First-principles data

ωB97M-V/C-PCM//B3LYP-D4 with no outer waters run on the aqueous equilibrium [Hg(SO4)(H2O)5] + SO4²⁻ ⇌ [Hg(SO4)2(H2O)4]²⁻ + H2O, ligand, in any protonation state: sulfate (remark: the same calculation in ωB97M-V/SMD missed its lab check) finished: log10 of the complex formation constant at 25 °C = 12.7